According to PBEsol, SrMgNiPdSi$_2$ [P2$_1$/m, no. 11] has a formation energy per atom of -0.6 eV per atom.

At the r2SCAN+rVV10 level, YFeIrSi2 [I-4m2] (+1% biaxial strain in the (001) plane) shows an electronic density of states near the Fermi level (within about 0.2 eV) of 0.391 states/eV per atom, an E$_{strain}$ of 3.281 meV/atom and an average in-plane stress (tensile positive) of 3.417 GPa.

At the MACE-MPA-0 (machine-learned potential) level, InGa$_3$Al$_2$As$_2$Sb$_4$ [P1, no. 1] (+2% axial strain along [010] at fixed cross-section) shows an E$_{strain}$ of 3.159 meV/atom and a uniaxial stress (tension positive) of 1.738 GPa.

At the vdW-DF-C09 level, Y$_4$AuZn [P4/mmm, no. 123] shows an electronic density of states near the Fermi level (within about 0.2 eV) of 1.528 states/eV per atom.